Within DFT-r2SCAN, La substituting for Y (site 1 of 2) in Y6GaTe5 (C2/m) (1 in 18) is found to have a ΔE<sub>sub</sub> of -0.34 eV.

Within DFT-r2SCAN, Cu substituting for Ni in IrNi (R-3m) (1 in 16) is found to have a ΔE<sub>sub</sub> of 0.16 eV.

An antimony dopant on a hafnium site in cubic HfV<sub>2</sub>O<sub>7</sub> (Pa-3) (substituted fraction x = 1/4) was studied in rev-vdW-DF2 (remark: doubtful: it includes the strain energy of another functional's geometry), where its ΔE<sub>sub</sub> equals 7.84 eV.

Within r²SCAN+D3(BJ), a zinc dopant on a gallium site in orthorhombic perovskite YGaO<sub>3</sub> (substituted fraction x = 1/8) (remark: doubtful: it includes the strain energy of another functional's geometry) is found to have a ΔE<sub>sub</sub> of 3.17 eV.

A sulfur dopant on an oxygen site (4-fold site) in Ba<sub>2</sub>UCuO<sub>6</sub> (I4/m) (substituted fraction x = 1/18) was studied in DFT-r2SCAN, where its ΔE<sub>sub</sub> equals 2.76 eV.

Mg substituting for Ag in Au2Ag (Fddd) (1 in 8) was studied in DFT-PBEsol, where its ΔE<sub>sub</sub> equals -1.41 eV.

Within SevenNet-l3i5 (machine-learned potential), a bismuth dopant on a tellurium site (site 2 of 2) in CaAl<sub>2</sub>Te<sub>4</sub> (Cccm) (substituted fraction x = 1/16) is found to have a ΔE<sub>sub</sub> of 1.60 eV.

A sulfur dopant on an arsenic site in CuGa<sub>3</sub>As<sub>2</sub>Te<sub>2</sub> (P-4m2) (substituted fraction x = 1/8) was studied in DFT-PBEsol (remark: doubtful), where its ΔE<sub>sub</sub> equals 0.11 eV.

A scandium dopant on an indium site (site 2 of 4) in In<sub>4</sub>GaAl<sub>3</sub>N<sub>8</sub> (Pm) (substituted fraction x = 1/8) was studied in r²SCAN+rVV10, where its ΔE<sub>sub</sub> equals -3.53 eV.

A nickel dopant on a zinc site (site 1 of 2) in ZnAs<sub>2</sub> (P2<sub>1</sub>/c) (substituted fraction x = 1/8) was studied in DFT-PBEsol (remark: doubtful), where its ΔE<sub>sub</sub> equals 0.52 eV.

Ba substituting for K in RbKMg2H6 (P4/mmm) (1 in 4) was studied in DFT-r2SCAN, where its ΔE<sub>sub</sub> equals 0.05 eV.

Within r²SCAN+rVV10, Pd substituting for Ru in Ti2TaRu4Al (P4/mmm) (1 in 16) is found to have a ΔE<sub>sub</sub> of 1.01 eV.

Within r²SCAN+D3(BJ)-ATM, an arsenic dopant on a phosphorus site in wurtzite-derived Zn<sub>2</sub>PN<sub>3</sub> (substituted fraction x = 1/6) is found to have a ΔE<sub>sub</sub> of 2.84 eV.

Within DFT-PBEsol, a molybdenum dopant on a magnesium site in chalcopyrite MgGeAs<sub>2</sub> (substituted fraction x = 1/8) is found to have a ΔE<sub>sub</sub> of 2.80 eV.

Within DFT-PBEsol, Ti substituting for Bi in Bi2Al4O9 (Pbam) (1 in 4) is found to have a ΔE<sub>sub</sub> of -2.41 eV.

A bismuth dopant on a tellurium site (site 1 of 2) in In<sub>4</sub>Te<sub>2</sub>SeS (R3m) (substituted fraction x = 1/8) was studied in HSE06+D3(BJ) (remark: doubtful: it includes the strain energy of another functional's geometry), where its ΔE<sub>sub</sub> equals 1.64 eV.